Simulation summary

* bare Pd(111), reacted XeF2 (split into Xe (on Pd) and 2 × F (on Pd)), coverage 0.95 per nm²: r2SCAN on r2SCAN+rVV10 geometries (remark: other products may be lower) Φ_(surface+adsorbate) 5.31 eV
* bare Ta(110) surface, intact adsorbed iPrOH, surface coverage 0.81 nm⁻²: r2SCAN on r2SCAN+rVV10 geometries (remark: at best metastable, as a reacted form is lower) Φ_(surface+adsorbate) 3.91 eV